Calculated properties

crystal; space group; theory; result
CaSnSb; Cmcm; r2SCAN+rVV10; "mean atoms-in-molecules (AIM) basin volume for Ca 14.4 Å³; mean atoms-in-molecules (AIM) basin volume for Sn 31.5 Å³; mean atoms-in-molecules (AIM) basin volume for Sb 36.3 Å³"
Sr2Zn4Ga3Si; P-4m2; DFT (r2SCAN); "mean atoms-in-molecules (AIM) basin volume for Sr 18.8 Å³; mean atoms-in-molecules (AIM) basin volume for Zn 18.4 Å³; mean atoms-in-molecules (AIM) basin volume for Ga 21.6 Å³; mean atoms-in-molecules (AIM) basin volume for Si 22.7 Å³"
Ba3(BO3)Br3; P-1; r2SCAN+rVV10; "mean atoms-in-molecules (AIM) basin volume for Ba 26.3 Å³; mean atoms-in-molecules (AIM) basin volume for B 1.7 Å³; mean atoms-in-molecules (AIM) basin volume for O 16.1 Å³; mean atoms-in-molecules (AIM) basin volume for Br 37.9 Å³"
Ba2PbSi2O6(SO4); Pnma; DFT (r2SCAN); "mean atoms-in-molecules (AIM) basin volume for Ba 24.3 Å³; mean atoms-in-molecules (AIM) basin volume for Pb 27.1 Å³; mean atoms-in-molecules (AIM) basin volume for Si 2.8 Å³; mean atoms-in-molecules (AIM) basin volume for S 3.5 Å³; mean atoms-in-molecules (AIM) basin volume for O 16.0 Å³"
YIn5I8; C2; r2SCAN+rVV10; "mean atoms-in-molecules (AIM) basin volume for Y 16.9 Å³; mean atoms-in-molecules (AIM) basin volume for In 31.6 Å³; mean atoms-in-molecules (AIM) basin volume for I 46.4 Å³"
ScPaS3; Cmcm; DFT (r2SCAN); "mean atoms-in-molecules (AIM) basin volume for Sc 10.2 Å³; mean atoms-in-molecules (AIM) basin volume for Pa 20.1 Å³; mean atoms-in-molecules (AIM) basin volume for S 24.8 Å³"
Sc5Ni4Rh; P4/mmm; DFT (r2SCAN); "mean atoms-in-molecules (AIM) basin volume for Sc 10.7 Å³; mean atoms-in-molecules (AIM) basin volume for Ni 20.3 Å³; mean atoms-in-molecules (AIM) basin volume for Rh 23.1 Å³"
AgZnAl2; R-3m; DFT (r2SCAN); "mean atoms-in-molecules (AIM) basin volume for Ag 20.3 Å³; mean atoms-in-molecules (AIM) basin volume for Zn 18.0 Å³; mean atoms-in-molecules (AIM) basin volume for Al 12.8 Å³"
Ti5Nb5Mo2; C2/m; DFT (r2SCAN); "mean atoms-in-molecules (AIM) basin volume for Ti 12.5 Å³; mean atoms-in-molecules (AIM) basin volume for Nb 20.6 Å³; mean atoms-in-molecules (AIM) basin volume for Mo 20.4 Å³"
Ta3Te2Se4; P3m1; r2SCAN+rVV10; "mean atoms-in-molecules (AIM) basin volume for Ta 14.7 Å³; mean atoms-in-molecules (AIM) basin volume for Te 32.8 Å³; mean atoms-in-molecules (AIM) basin volume for Se 28.3 Å³"
K2Cd2TeO6; C2/m; DFT (r2SCAN); "mean atoms-in-molecules (AIM) basin volume for K 19.1 Å³; mean atoms-in-molecules (AIM) basin volume for Cd 15.1 Å³; mean atoms-in-molecules (AIM) basin volume for Te 8.8 Å³; mean atoms-in-molecules (AIM) basin volume for O 15.1 Å³"
Ho2Al; Pnma; DFT (r2SCAN); "mean atoms-in-molecules (AIM) basin volume for Ho 21.3 Å³; mean atoms-in-molecules (AIM) basin volume for Al 34.6 Å³"
Sc5Mg4; P63/mcm; DFT (r2SCAN); "mean atoms-in-molecules (AIM) basin volume for Sc 19.7 Å³; mean atoms-in-molecules (AIM) basin volume for Mg 23.0 Å³"
MnFe2NiN; P4/mmm; DFT (r2SCAN); "mean atoms-in-molecules (AIM) basin volume for Mn 10.6 Å³; mean atoms-in-molecules (AIM) basin volume for Fe 10.9 Å³; mean atoms-in-molecules (AIM) basin volume for Ni 14.6 Å³; mean atoms-in-molecules (AIM) basin volume for N 8.6 Å³"
CsIr2As2; I4/mmm; DFT (r2SCAN); "mean atoms-in-molecules (AIM) basin volume for Cs 34.1 Å³; mean atoms-in-molecules (AIM) basin volume for Ir 20.6 Å³; mean atoms-in-molecules (AIM) basin volume for As 22.6 Å³"
Ba2Pt3ZnSn4; P-4m2; DFT (r2SCAN); "mean atoms-in-molecules (AIM) basin volume for Ba 25.8 Å³; mean atoms-in-molecules (AIM) basin volume for Pt 27.6 Å³; mean atoms-in-molecules (AIM) basin volume for Zn 18.4 Å³; mean atoms-in-molecules (AIM) basin volume for Sn 22.9 Å³"